A surface Ti atom (bonded to 5 N, and to C of the adsorbate; level with the adsorbate-free surface's top heavy atom) beside intact adsorbed hexafluoroacetylacetone (enol) on clean TiN(100) (coverage = 0.86/nm2) was studied in PBEsol ΔSCF on r2SCAN+rVV10 geometries (remark: its lab check passed, but had no case like this; at best metastable, as a reacted form is lower), where its Ti 2p3/2 binding energy shift relative to the substrate peak equals 0.13 eV.